HfCoGa [P-62m] / r²SCAN / ρ: 11.27 g cm⁻³ / energy above the convex hull of competing phases: -7 meV atom⁻¹ / cohesion energy: 5.16 eV/atom / DOS at the Fermi level: 0.58 per eV per atom